Computed values

Crystal, Space group, Method, Heat of formation [eV atom⁻¹]
X2-Lu₂SiO₅, -, r2SCAN+rVV10, -3.67
Ruddlesden-Popper Sr3Mo2O7, I4/mmm, PBEsol, -2.55
Dy₃Rh₈Sb₄, Fm3̄m, r2SCAN, -0.79
La₂GaTe, Cmcm, r2SCAN, -1.25
BaCu₂GeS₄, I4̄2m, r2SCAN, -0.91
ScMoGe, P-62m, r2SCAN, -0.44
NdCoC₂, Cc, r2SCAN, -0.31
V₄Mo₃Al, P4/mmm, r2SCAN, -0.16
La₂TiPd₉, P4/mmm, r2SCAN, -0.74
TlSnS3, P-1, r2SCAN, -0.43
Tl4Nb4O13, R3m, r2SCAN+rVV10, -2.25
BeP2, I41/amd, r2SCAN, -0.33